{"formula": "Mg2Sn", "sg": "P-62m", "xc": "DFT (LDA)", "density of states within about 0.2 eV of the Fermi level [states/eV per atom]": 0.441}
{"formula": "MoW₂Ta₂", "sg": "Cm", "case": "(010)-oriented surface, 4.5 Å slab", "xc": "DFT-PBEsol", "density of states within about 0.2 eV of the Fermi level [states/eV per atom]": 1.161}